Simulation summary

When AlAs₄In₃ (P3m1, #156) ((0001) in-plane biaxial strain of +1.5%) is calculated with PBEsol (remark: without LO-TO splitting), the top optical phonon is 339 cm-1. We ran r2SCAN on AgCd₂InS₄ (I-42m, #121) ((001) in-plane biaxial strain of -1.5%) and found that its lattice constant a is 5.804 Å, its lattice constant c is 11.78 Å, its density is 4.818 g/cm³, its mean distance to the nearest neighbour is 2.500 Å, its shortest distance from Cd to its first shell of neighbours is 2.540 Å and its longest distance from Cd to its first shell of neighbours is 2.540 Å. We ran PBEsol on MgMnCo4Au2N2 (I4/mmm) and found that its elastic constant C13 is 115.0 GPa, its elastic constant C33 is 307.3 GPa, its elastic constant C44 is 67.16 GPa, its largest spin moment on one atom is 2.614 μB, its Poisson's ratio (Hill average) is 0.309 and its longitudinal speed of sound in a polycrystal is 5.408 km/s. We ran r2SCAN on TaNb5S6 (P-31m) (+3% biaxial strain in the (0001) plane) and found that its lowest optical phonon at the zone centre (negative if imaginary) is 57.28 cm⁻¹.